Calculated properties

Crystal, Space group, Method, Result
trigonal Al2YLaO6, P-3m1, r2SCAN meta-GGA, volume 12.6 Å³ per atom
tetragonal ordered Ta0.5Nb0.5O2, P-42_1m, DFT (PBE), density of states within about 0.4 eV of the Fermi level 0.460 states/eV per atom